First-principles data

rhombohedral InVO2 (space group R-3m, no. 166), strained +1.5% in shear between [0001] and [1-100] by HSE06 -> magnetization M 0.50 μ_B/atom
rhombohedral CaInSCl (space group R3m, no. 160) by r2SCAN+rVV10 -> E_f -1.79 eV per atom
trigonal Sn4TiS4Se6 (space group P3m1, no. 156) by LDA -> cell volume per atom 22.9 Å^3/atom
rhombohedral SrNiAuAg (space group R3m, no. 160) by r2SCAN -> density of states within about 0.2 eV of the Fermi energy 0.501 states/eV per atom, ⟨v_F⟩ 5.472 10⁵ m/s
NbBSe (space group R-3m), -0.75% uniaxial strain along [1-100] by rVV10 -> density of states within about 0.2 eV of the Fermi energy 0.249 states/eV per atom, strain-induced change in total energy 0.694 meV/atom, σ_uniaxial (tensile > 0) -1.896 GPa
Ga4Se3STe2 (space group Cm) by r2SCAN -> volumetric mass density 4.701 g/cm³, mean NN distance 2.414 angstrom, lattice constant a 12.77 angstrom, cell parameter along the b axis 7.287 angstrom, lattice parameter c 7.298 angstrom, lattice angle β of the conventional cell 123.3 deg
rhombohedral PtAu (space group R-3m, no. 166) by PET-OMAD-S (machine-learned potential) -> cell volume per atom 15.9 Å^3/atom
Hg4MgZnSeTe5 (space group Cm) by LDA -> calculated band gap E_g 0.00 eV